r2SCAN+D3(BJ) predicts that C$_4$Cl$_3$CoO$_4$Ge in R3, rhombohedral has a volume of 19.1 Å³ per atom.
MACE-MPA-0 (machine-learned potential) gives PdAgZnAl in F$\bar{4}$3m, cubic a volume of 15.3 Å³ per atom.
PET-OMat-S+D3(BJ) (machine-learned potential) gives Al$_2$Ga$_2$S$_5$Se in C2, monoclinic a volume of 18.1 Å³ per atom.
SevenNet-l3i5 (machine-learned potential) predicts that Pb$_2$ZrSnO$_6$ in Pm, monoclinic (+1.5% (001) biaxial strain) has a volume of 15.1 Å³ per atom.